Calculations on a surface Ru atom (bonded to 9 Ru, and to C of the adsorbate; level with the adsorbate-free surface's top heavy atom; one of 9 alike) beside the adsorbed product of the step AlMe2* → AlMe* + Me* (earlier: AlMe3 monomer dissociates at its bond to Me) on bare Ru(0001) slab (0.99 nm⁻² coverage) with r²SCAN ΔSCF on r²SCAN+rVV10 geometries (remark: its lab check passed, but had no case like this; one Me had left the Al atom beforehand, which the equation doesn't show; the product may have lower forms) yield a Ru 3d5/2 core-level binding energy (CLBE, Fermi-level reference, aligned to one measured peak) of 279.80 eV, a Ru 3d5/2 relative binding energy (substrate line set to zero) of -0.20 eV, a Ru 3d5/2 XPS shift due to initial-state effects, measured from the substrate's own peak of -0.15 eV and a final-state contribution to the Ru 3d5/2 core-level shift relative to the substrate peak of -0.05 eV.